First-principles data

NaInSe$_2$ in R$\bar{3}$m, #166; r²SCAN+rVV10; energy released on O$_2$ uptake 3.70 eV per molecule; gravimetric O$_2$ uptake in the first step 16.2 %